First-principles data

Within r²SCAN, a Zn atom (bonded to 4 O; 2.99 Å from the defect) at interstitial H (charge +1; as a hydroxyl; nearest metals In at 2.6 Å, In at 2.6 Å, Zn at 2.8 Å, In at 2.8 Å and Zn at 3.0 Å) in low-density a-InGaZnO₄ model with ρ = 4.75 g·cm⁻³ (remark: such values missed their lab check; a learned potential made the glass) is found to have a ⁶⁷Zn NQCC (C_Q) of 24.1 MHz and an EFG asymmetry parameter η of 0.52.